We ran r2SCAN+rVV10 on tetraisopropoxohafnium adsorbed on a full inhibitor layer of acetic acid (bound by AcOH + OH* → C2H3O2* + H2O; 6.7 per nm²) on a-HfO2 (6.7 OH/nm²) (surface cell area 1.19 nm²) (remark: crowded by its periodic images; one patch of a glass that a learned potential made) and found that its shortest distance from the molecule's H to an inhibitor's O is 2.26 Å, its Δz of the precursor's Hf from the undisturbed layer's top heavy atom, positive above it is 2.2 Å and its net molecular charge in the adsorbed state (Bader partitioning) is 0.00 e.